Simulation summary

r2SCAN predicts that B10C4Y3 in Amm2, #38 (spin-unpolarized) has a formation energy from the elements of -0.41 eV per atom. PBE predicts that BaS4SnSr in Ama2, #40 has a formation energy from the elements of -1.44 eV per atom. HSE06 predicts that AsCuGa2Te2 in I-4m2, #119 has a formation energy from the elements of -0.42 eV per atom. r²SCAN+rVV10 gives CaCl2 in Pbca a formation energy from the elements of -2.81 eV per atom. Measurements on CaCl2 (hydrophilite, Pnnm) find a formation enthalpy of -795.8 kJ/mol (298.15 K). PBE predicts that Br3Tm in R-3, #148 has a formation energy from the elements of -1.91 eV per atom. Experimentally, it has a formation enthalpy of -849 kJ/mol (298.15 K). r²SCAN+rVV10 gives As4K4Mn2Si in I-42m, #121 a formation energy from the elements of -0.55 eV per atom. r²SCAN+rVV10 predicts that BaPb2(PF6)F5 in P-1 has a formation energy from the elements of -3.08 eV per atom. r2SCAN predicts that NiSi2Sr in Cmcm, #63 has a formation energy from the elements of -0.52 eV per atom. r²SCAN+rVV10 gives SbSe2TeTl3 in Cm, #8 a formation energy from the elements of -0.35 eV per atom. PBE gives GaO4P in I4_1/amd, #141 a formation energy from the elements of -1.85 eV per atom. Experiment gives GaO4P (trigonal, P3121) a formation enthalpy of -1413 kJ/mol. r2SCAN predicts that GdH4Mo2Nb3 in P4/mmm, #123 has a formation energy from the elements of -0.30 eV per atom. r²SCAN+U gives La4NiMn3O12 in R-3 a formation energy from the elements of -2.92 eV per atom. r²SCAN+U predicts that Ca2F12Ni3 in R-3, #148 has a formation energy from the elements of -2.77 eV per atom. HSEsol predicts that Cl6CsInSn in Pna2_1, #33 has a formation energy from the elements of -1.41 eV per atom. PBE gives Ge3Ho3NiPt2 in P-62m, #189 a formation energy from the elements of -0.97 eV per atom. r²SCAN+rVV10 predicts that Au2O11Se4 in C2/c, #15 has a formation energy from the elements of -0.61 eV per atom.